DFT results

Task: estimate the ωB97M-V//r2SCAN+rVV10 result for acetic acid adsorbed on Si(110), with one H on each top Si atom (coverage 0.80 per nm², reacted: C2H5O2 (with H from the surface, on Si)) (remark: not checked against measurements; other products may be lower).
Answer: reaction energy for chemisorption from the gas, with reaction at the surface (negative = exothermic) -1.11 eV

Q: What does HSE06-D3//r2SCAN+rVV10 give for SiH2I2(ads) on dehydrated amorphous SiO2, 1.4 free OH per 100 Å², strained Si exposed (coverage 0.69 per nm², reacted: split into SiHI2 (on O) and H (on Si), 1 Si-H bond opened) (remark: the same calculation in r2SCAN+rVV10 missed its lab check; one small patch, and a learned potential made the glass; the surface is metastable, as it has a lower form; other products may be lower)?
A: The reaction energy for chemisorption from the gas, with reaction at the surface (negative = exothermic) is -3.21 eV.

Q: What does r2SCAN+rVV10 give for SiH2(NHtBu)2 adsorbed on bare monoclinic HfO2(-111) (coverage 0.76 per nm², reacted: split into SiC4H12N (on Hf and O) and C4H10N (on Hf), 1 Si-N bond opened) (remark: not checked against measurements; other products may be lower)?
A: The reaction energy for chemisorption from the gas, with reaction at the surface (negative = exothermic) is -2.69 eV.